| formula | symmetry | system | theory | remark | calculated energy gap [eV] |
|---|---|---|---|---|---|
| TaMoSTe3 | P3m1 | uniaxial strain ε = -3.6% along [1-100] | rev-vdW-DF2 | - | 0.00 |
| Sc2YGa3N6 | Cm | - | DFT (PBE) | - | 0.97 |
| Cs4SeS4 | P-43m | +4.5% (111) biaxial strain | HSE06@PBE | - | 1.97 |
| TiSn3S4Se4 | P3m1 | - | DFT (LDA) | doubtful: the gap is so narrow that the bands may be crossed or inverted | 0.06 |
| HgLi5 | P-6m2 | - | DFT (PBEsol) | - | 0.00 |
| Pb2HfSnO6 | P4/mmm | - | DFT (r2SCAN) | - | 2.77 |
| Ba2TiSnO6 | Amm2 | - | DFT (r2SCAN) | - | 2.72 |
| CdHgZn2S4 | P3m1 | +3% biaxial strain in the (0001) plane | HSE06@PBE | - | 1.66 |